Crystal & Space group & Case & Theory & Remark & Energy of formation [eV/atom] \\
\hline
monoclinic HfSnSe$_{4}$ & P2/m & two-dimensional structure, 1 layer & PET-OMAD-S (machine-learned potential) & doubtful: it includes the strain energy of another functional's geometry & -0.78 \\
tetragonal WMnAs & P4/nmm & - & DFT (PBEsol) & doubtful: it includes the strain energy of another functional's geometry & 0.10 \\
tetragonal Mn$_{3}$Zn$_{2}$Al & P4/mmm & - & AM05 & doubtful: it includes the strain energy of another functional's geometry & 0.01 \\
cubic Cs$_{2}$KScH$_{6}$ & Fm-3m & - & DFT (PBE) & - & -0.30 \\